First-principles data

r2SCAN+rVV10 predicts that Rb4Ag2BiAs in Amm2 has an Ag–As nearest-neighbor distance of 2.54 angstrom, an Ag–Bi nearest-neighbor distance of 2.76 angstrom, a minimum Rb–Rb interatomic distance of 3.51 angstrom and a Rb–As nearest-neighbor distance of 3.62 angstrom.